Computed values

| compound | symmetry | functional | calculated smallest direct gap [eV] | experiment |
|---|---|---|---|---|
| CsPPbSe₄ | Pnma, No. 62 | r²SCAN+rVV10 | 1.93 | band gap = 2.08 eV (orthorhombic) |